Calculated properties

compound, symmetry, system, functional, remark, result
reaction in water with HF and SiF3(OAs(OH)2) as reactants and SiF4 and As(OH)3 as products, -, "undissociated molecules at 1 mol/L in pure water, no explicit solvent", DLPNO-CCSD(T)/CBS//B3LYP-D4 plus ωB97M-V/SMD solvation, checked against only a few measurements; the continuum hydrates HF too weakly, reaction free energy at 25 °C -18.5 kJ/mol
elementary step cyclo[C(CH2CH3)CH2CH2CHCHCH]* → cyclo[C(CH2CH3)CH2CHCHCHCH]* + H* on the Mo(110) surface, -, -, r2SCAN+rVV10//rev-vdW-DF2, not checked against measurements, "reaction energy relative to isolated adsorbed species, without coadsorbate interactions -0.59 eV"
H/Si(100)-(2×1) (1 H per dimer atom) vs a-SiO2 (OH density 4.1 nm⁻²), -, "initial uptake of SiH4 with no inhibitor, precursor at 10 Pa", transition-state theory on ωB97M-V//r2SCAN+rVV10 (no better than guessing on published processes), "r2SCAN+rVV10 missed its lab check on sticking probabilities; first steps on ideal surfaces, not a film's selectivity; one patch of a glass that a learned potential made; the slab has a lower form; this approach missed its lab check on selectivity", log10 of the uptake rate on H-terminated Si normalized to that on SiO2 at 400 °C -5.0; log10 of the uptake rate on H-terminated Si normalized to that on SiO2 at 500 °C -4.1; log10 of the uptake rate on H-terminated Si normalized to that on SiO2 at 600 °C -3.4
the reaction SiH3CH3* → SiH2CH3* + H* on Si-terminated C49-TiSi2(021) (axes a < c < b), -, -, RPBE//rev-vdW-DF2, "DFT didn't follow the whole path; the reactant is unbound in this method, so this means little", "intrinsic activation energy of the surface step, from the adsorbed reactant 0.19 eV"
single Ti atom on suspended h-BN monolayer with a tetravacancy centred on one N whose 6 edge atoms are substituted by O, -, where it lands, r2SCAN+rVV10, this method missed its lab check, out-of-plane distance from the center plane of the sheet 0.29 Å
gold (Au), "Fm-3m, #225", substitutional chlorine dopant, LAK + defect scattering theory, -, Δρ0/c in the dilute limit 6.57 μΩ cm per at.%
perovskite (CaTiO3)_8 cell with 1 O missing and Ga occupying 2 of the Ti positions, -, "lowest arrangement found, stress-free, space group Pm", DFT-PBEsol, not checked against measurements, "minimum Γ-point optical phonon wavenumber (39-atom cell, without LO/TO splitting) 68 1/cm; frequency of the highest zone-center optical mode (39 atoms per cell, no LO/TO splitting) 810 1/cm"
gaseous Me2CO, -, name: acetone, ωB97X-D3(BJ), -, vibrational zero-point energy 2.291 eV